[HSE06 on r2SCAN geometries] Si (silicon) (Fd-3m), 90° Shockley partial dislocation with an B interstitial, Burgers vector 1/6⟨112⟩, line along ⟨110⟩, glide plane (111), core structure: glide set, with the single-period reconstruction, one defect per 15.4 Å of line (remark: the same calculation in r2SCAN missed its lab check): defect–dislocation binding energy at EF = EV + 0.1 eV, positive for attraction = 1.61 eV, defect–dislocation binding energy at EF = EV + 0.98 eV, positive for attraction = 2.59 eV